Simulation summary

LAK on r2SCAN geometries predicts that an O atom (bonded to 3 Ga; 1.85 Å from the defect) at interstitial H (charge -1; as a hydroxyl; nearest metals Ga at 2.4 Å, Ga at 2.5 Å, Ga at 2.5 Å, Ga at 2.6 Å and Ga at 2.9 Å) in amorphous Ga2O3 (remark: such values missed their lab check; a learned potential made the glass; metals trap two of the electrons, and in HSE06 such forms are almost never as stable as charge +1) has a quadrupole coupling C_Q of ¹⁷O of 3.92 MHz.
HSE06 on r2SCAN geometries gives an O atom (bonded to 1 In, 1 Ga and 1 Zn; 2.79 Å from the defect) at an O vacancy holding one H (charge -1; as H on metal; the missing O was bonded to 2 Ga and 1 Zn; nearest metals Zn at 1.2 Å, Ga at 1.8 Å, Ga at 2.2 Å, Zn at 3.1 Å and Zn at 3.6 Å) in amorphous In-Ga-Zn oxide (In:Ga:Zn = 1:3:2) (remark: such values missed their lab check; a learned potential made the glass; metals trap two of the electrons, and in HSE06 such forms are almost never as stable as charge +1; includes a lasting rearrangement of the glass) a quadrupole coupling C_Q of ¹⁷O of 4.66 MHz.